## oxidation of the Ga–N bond in the GaN cluster model GaCl2(H2O)-NH2 by H2O2 in aqueous solution, 1 M etchant, +3 explicit H2O, multi-step oxidation
ωB97M-V/SMD//B3LYP-D4 results
remark: this method missed its lab check; probably too high, as this functional overestimates saddles with a long O-O bond; the metal has fewer neighbors than in many solids, so may react far more easily than its film; the metal may hold too few waters; ωB97M-V's barriers on metals are below measured ones
Gibbs energy barrier at 25 °C (largest rise from the reactants or any minimum reached first): 165.5 kJ/mol
log10 of the Eyring rate per bond in s⁻¹ (25 °C, 1 mol/L of etchant): -16.2

## the reaction BHCl2* → BHCl* + Cl* on Rh(111)
rev-vdW-DF2 results
remark: this method missed its lab check; further bonds break past the saddle
activation barrier from the adsorbed reactant: 0.11 eV
energy of the transition state relative to the gas-phase reactant: -1.66 eV

## F occupying the oxygen site in amorphous 3:1:1 In-Ga-Zn oxide, at an O site with original In–O bond lengths of 2.09, 2.12 and 2.15 Å
DD-PBE0 results
remark: a learned potential made the glass; not checked against measurements; one site in one model
reaction energy of filling the O vacancy (negative if favourable) (from ½F2, charge +2 when empty and +1 when filled, Fermi level at the conduction band minimum): -4.65 eV

## one additional H atom incorporated in an amorphous Ta4N5 matrix, most stable site in one supercell, with Ta atoms at 2.01, 2.24 and 2.31 Å
DFT (r2SCAN) results
remark: a learned potential made the glass
Bader charge of H: -0.55 e
rough partial volume of H: -1.1 Å³
largest displacement of a host atom (one of N): 0.19 Å

## a-In–Ga–Zn–O with cation ratio In:Ga:Zn = 2:1:1, O atom (bonded to 3 In and 1 Zn; 3.08 Å from the defect) at an O vacancy holding one H (charge +1; as H on metal; the missing O was bonded to 3 In and 1 Zn; nearest metals In at 1.9 Å, In at 2.5 Å, Zn at 2.6 Å, In at 2.7 Å and In at 3.3 Å)
DFT (r2SCAN) results
remark: not checked against measurements; a learned potential made the glass; includes a lasting rearrangement of the glass; without the cell's charged background, about 0.2 eV higher per unit of positive charge; with the core hole its sign may differ
initial-state O 1s binding-energy shift (relative to its element's mean in the defect-free film): -0.32 eV
initial-state O 1s binding-energy shift (relative to the same atom without the defect): -0.19 eV

## formation of Al(N(CH3)2)2* and N(CH3)2* from Al(N(CH3)2)3* on the NiAl(110) slab with both Al and Ni in the terminating layer
harmonic transition-state theory on r2SCAN+rVV10//rev-vdW-DF2 results
remark: the same calculation in rev-vdW-DF2 missed its lab check on barriers
log10 of the forward rate constant in s⁻¹ (200 °C): 5.5
log10 of the forward rate constant in s⁻¹ (300 °C): 6.8
log10 of the forward rate constant in s⁻¹ (400 °C): 7.8
log10 of the backward rate constant in s⁻¹ (300 °C, per site at unit coverages): 9.6
log10 of the reaction probability per collision from the gas (300 °C): 0.0

## bare Ir(111), surface Ir atom (bonded to 9 Ir, and to Si of the adsorbate; 0.1 Å above the adsorbate-free surface's top heavy atom) beside reacted SiH3 (split into SiH (on Ir) and 2 × H (on Ir)), coverage 0.98 per nm²
RPBE ΔSCF on r2SCAN+rVV10 geometries results
remark: its lab check passed, but had no case like this; other products may be lower
core-level Ir 4f7/2 binding energy (from the Fermi level, calibrated to one measured line): 60.44 eV
core-level Ir 4f7/2 binding-energy shift (relative to the substrate's own line): -0.37 eV

## initially bare a-InGaZnO4 with 12.0 HCl adsorbed per nm², 1.16 nm² surface cell
r2SCAN+rVV10 results
remark: a rebuilt layer, which a real surface needn't reach; from a provisional projection; one patch of a glass that a learned potential made
mean ICOHP of the intact back bonds to O before the modification (surface In bonded to 1 Cl of the added atoms): -3.81 eV
mean ICOHP of the intact back bonds to O after the modification (surface In bonded to 1 Cl of the added atoms): -3.99 eV

## ferroelectric orthorhombic zirconia, nickel interstitial (Ni_{i})
hybrid DFT (HSE06) results
distance from the Ni atom to its nearest neighbour, O (charge +4): 1.82 Å
distance from the Ni atom to its nearest neighbour, O (charge +3): 1.80 Å
distance from the Ni atom to its nearest neighbour, O (charge +2): 1.91 Å
distance from the Ni atom to its nearest neighbour, O (charge +1): 1.92 Å
distance from the Ni atom to its nearest neighbour, O (charge 0): 1.83 Å
distance from the Ni atom to its nearest neighbour, O (charge -2): 1.98 Å

## first intermediate in the aqueous cleavage of the Si-O bond of Si(OSiH3)(OH)2-OSiH3 (a cluster model of SiO2) by water (helped by F⁻), 3 further explicit waters, etchant at 1 mol/L, associative path; at this point: adduct
B3LYP-D4/C-PCM results
Si-O distance (bond to the leaving group): 1.660 Å

## diamond (carbon), substitutional iridium dopant (IrC), charge state +1, free-carrier scattering neglected, defect concentration 1 × 10²⁰ cm⁻³
r2SCAN + T-matrix and Boltzmann transport results
remark: this method missed its lab check on dopants that give free carriers
lattice thermal conductivity at 200 K: 507 W/(m K)
lattice thermal conductivity at 400 K: 467 W/(m K)
lattice thermal conductivity at 600 K: 424 W/(m K)

## GaN (wurtzite), Li content 12.5% and Hf content 25% of cation sites, relaxed lattice parameters and positions (zero stress), one Ga30Hf12Li6N48 SQS, no configurational averaging
hybrid DFT (HSE06) results
remark: not checked against measurements
electromechanical coupling kt²: 23.8 %